r2SCAN+rVV10 gives a Se dopant on a Te site in Bi₃SbTe₆ (space group R3̄m) (an ordered alloy, on the 3a site with 6 Bi neighbours at a mean 3.26 Å) a Bader charge of the Se atom (defect charge 0) of -0.86 e.